Q: What does G0W0@ωB97X-D3(BJ)//ωB97X-D3(BJ) give for gaseous SnF4(NCMe) (name: (acetonitrile)tetrafluorotin) (remark: not checked against measurements)?
A: The ionization energy of occupied level 8, counted from the highest, degenerate levels grouped is 18.5 eV, the ionization energy of occupied level 9, counted from the highest, degenerate levels grouped is 19.5 eV, the ionization energy of occupied level 10, counted from the highest, degenerate levels grouped is 26.7 eV, the ionization energy of occupied level 11, counted from the highest, degenerate levels grouped is 30.9 eV, the ionization energy of occupied level 12, counted from the highest, degenerate levels grouped is 35.3 eV and the ionization energy of occupied level 13, counted from the highest, degenerate levels grouped is 36.0 eV.

Task: estimate the G0W0@ωB97X-D3(BJ)//ωB97X-D3(BJ) result for gaseous ZnCp2 (name: bis(cyclopentadienyl)zinc) (remark: not checked against measurements).
Answer: ionization energy of occupied level 8, counted from the highest, degenerate levels grouped 14.1 eV, ionization energy of occupied level 9, counted from the highest, degenerate levels grouped 16.3 eV, ionization energy of occupied level 10, counted from the highest, degenerate levels grouped 16.5 eV, ionization energy of occupied level 11, counted from the highest, degenerate levels grouped 16.6 eV, ionization energy of occupied level 12, counted from the highest, degenerate levels grouped 16.6 eV and ionization energy of occupied level 13, counted from the highest, degenerate levels grouped 17.0 eV

Task: estimate the G0W0@ωB97X-D3(BJ)//ωB97X-D3(BJ) result for gaseous B(NMe2) (name: (dimethylamido)boron) (remark: not checked against measurements).
Answer: ionization energy of occupied level 8, counted from the highest, degenerate levels grouped 22.0 eV, ionization energy of occupied level 9, counted from the highest, degenerate levels grouped 24.1 eV and ionization energy of occupied level 10, counted from the highest, degenerate levels grouped 29.1 eV

Task: estimate the G0W0@ωB97X-D3(BJ)//ωB97X-D3(BJ) result for gaseous SbH2(NHMe) (name: dihydrido(methylamido)antimony) (remark: not checked against measurements).
Answer: ionization energy of occupied level 8, counted from the highest, degenerate levels grouped 18.4 eV, ionization energy of occupied level 9, counted from the highest, degenerate levels grouped 21.7 eV and ionization energy of occupied level 10, counted from the highest, degenerate levels grouped 27.0 eV

Task: estimate the G0W0@ωB97X-D3(BJ)//ωB97X-D3(BJ) result for gaseous SnMe2(OMe)2 (name: dimethoxodimethyltin) (remark: not checked against measurements).
Answer: ionization energy of occupied level 8, counted from the highest, degenerate levels grouped 14.8 eV, ionization energy of occupied level 9, counted from the highest, degenerate levels grouped 14.8 eV, ionization energy of occupied level 10, counted from the highest, degenerate levels grouped 14.9 eV, ionization energy of occupied level 11, counted from the highest, degenerate levels grouped 15.3 eV, ionization energy of occupied level 12, counted from the highest, degenerate levels grouped 15.4 eV and ionization energy of occupied level 13, counted from the highest, degenerate levels grouped 16.7 eV

Task: estimate the G0W0@ωB97X-D3(BJ)//ωB97X-D3(BJ) result for gaseous GaMe2(NiPr2) (name: (diisopropylamido)dimethylgallium) (remark: not checked against measurements).
Answer: ionization energy of occupied level 8, counted from the highest, degenerate levels grouped 13.7 eV, ionization energy of occupied level 9, counted from the highest, degenerate levels grouped 14.0 eV, ionization energy of occupied level 10, counted from the highest, degenerate levels grouped 14.6 eV, ionization energy of occupied level 11, counted from the highest, degenerate levels grouped 15.4 eV, ionization energy of occupied level 12, counted from the highest, degenerate levels grouped 16.3 eV and ionization energy of occupied level 13, counted from the highest, degenerate levels grouped 18.0 eV

Task: estimate the G0W0@ωB97X-D3(BJ)//ωB97X-D3(BJ) result for gaseous SnCpMe3 (name: (cyclopentadienyl)trimethyltin) (remark: not checked against measurements).
Answer: ionization energy of occupied level 8, counted from the highest, degenerate levels grouped 14.2 eV, ionization energy of occupied level 9, counted from the highest, degenerate levels grouped 15.2 eV, ionization energy of occupied level 10, counted from the highest, degenerate levels grouped 17.0 eV, ionization energy of occupied level 11, counted from the highest, degenerate levels grouped 17.6 eV, ionization energy of occupied level 12, counted from the highest, degenerate levels grouped 21.8 eV and ionization energy of occupied level 13, counted from the highest, degenerate levels grouped 21.9 eV

Task: estimate the G0W0@ωB97X-D3(BJ)//ωB97X-D3(BJ) result for gaseous SnH2(OMe)2 (name: dihydridodimethoxotin) (remark: not checked against measurements).
Answer: ionization energy of occupied level 8, counted from the highest, degenerate levels grouped 15.6 eV, ionization energy of occupied level 9, counted from the highest, degenerate levels grouped 15.6 eV, ionization energy of occupied level 10, counted from the highest, degenerate levels grouped 17.7 eV, ionization energy of occupied level 11, counted from the highest, degenerate levels grouped 22.0 eV and ionization energy of occupied level 12, counted from the highest, degenerate levels grouped 30.1 eV

Task: estimate the G0W0@ωB97X-D3(BJ)//ωB97X-D3(BJ) result for gaseous [InH3]2 (name: indium trihydride dimer) (remark: not checked against measurements).
Answer: ionization energy of occupied level 8, counted from the highest, degenerate levels grouped 24.9 eV

Task: estimate the G0W0@ωB97X-D3(BJ)//ωB97X-D3(BJ) result for gaseous In(vinyl) (name: vinylindium) (remark: not checked against measurements).
Answer: ionization energy of occupied level 8, counted from the highest, degenerate levels grouped 24.0 eV and ionization energy of occupied level 9, counted from the highest, degenerate levels grouped 24.2 eV

Q: What does G0W0@ωB97X-D3(BJ)//ωB97X-D3(BJ) give for gaseous ZnPh2 (name: diphenylzinc) (remark: not checked against measurements)?
A: The ionization energy of occupied level 8, counted from the highest, degenerate levels grouped is 14.3 eV, the ionization energy of occupied level 9, counted from the highest, degenerate levels grouped is 14.6 eV, the ionization energy of occupied level 10, counted from the highest, degenerate levels grouped is 15.1 eV, the ionization energy of occupied level 11, counted from the highest, degenerate levels grouped is 15.3 eV, the ionization energy of occupied level 12, counted from the highest, degenerate levels grouped is 16.4 eV and the ionization energy of occupied level 13, counted from the highest, degenerate levels grouped is 16.6 eV.